DFT results

Task: estimate the r²SCAN+rVV10 result for the reaction Si-CH3 + NH3 → Si-NH2 + CH4 of one molecule with one Si-CH3 bond in hydrogenated amorphous silicon carbide (SiC:H) with 42% H (modelled as Si40C44H60) (at one 1.85 Å bond picked for a low transition state, with the attacked Si bonded to 4 C, and the leaving C to 3 H and 1 Si at angles of 105°, 111° and 116° to the bond, in the product) (remark: the glass is a bond-switching model).
Answer: distance between the attacked Si and the N of the molecule 1.71 Å

Q: What does r²SCAN+rVV10 give for the reaction Si-CH3 + NH3 → Si-NH2 + CH4 of one molecule with one Si-CH3 bond in methyl-terminated OSG (SiCOH) with Me/Si = 1.0 (Si22C22O33H66 cell) (one bond picked for low TS energy, initial length 1.84 Å, attacked Si coordination: 3 O + 1 C, leaving C coordination: 3 H + 1 Si (111°, 111°, 112° to the bond), values for the product) (remark: the glass is a bond-switching model)?
A: The distance between the attacked Si and the N of the molecule is 1.69 Å.

Q: What does r²SCAN+rVV10 give for the reaction Si-H + NH3 → Si-NH2 + H2 of one molecule with one Si-H bond in hydrogenated amorphous silicon nitride (a-SiN:H, 20 at.% H, Si44N62H26 supercell) (at one 1.48 Å bond picked as typical, with the attacked Si bonded to H at 1.48, N at 1.71, N at 1.75 and N at 1.75 Å, and the leaving H to 1 Si, in the product) (remark: the glass is a bond-switching model)?
A: The distance between the attacked Si and the N of the molecule is 1.69 Å.